Within r2SCAN+rVV10 on rescaled r2SCAN geometries, H bound to a monovacancy in Ta (P4_2/mnm) (energetically most favorable Ta site, H adjacent to 4 Ta) is found to have a vacancy trapping energy of interstitial hydrogen neglecting zero-point energy (positive when trapping is favorable) of 0.24 eV and a H–vacancy binding energy (relative to interstitial H, positive for attraction, with r2SCAN ZPE correction) of 0.30 eV.